HfO8Ti2W (space group No. 115) was studied in WC, where its density of electronic states g(E) within roughly 0.4 eV on either side of the Fermi level equals 0.217 states/eV per atom. The (110) facet of Au2CuSc3 (space group No. 123) (11.7 Å slab) was studied in HSE06 (remark: doubtful: it includes the strain energy of another functional's geometry), where its surface energy equals 1.3 J m⁻².